{"formula": "(11-20) CoPd surface", "sg": "R-3m, no. 166", "case": "4.0 Å film", "xc": "DFT (LDA)", "average DOS within approximately ±0.2 eV of the Fermi level [states/eV per atom]": 1.767, "spin polarisation in the vicinity of the Fermi level [%]": -80.20, "max. atomic spin moment ms [μB]": 2.062}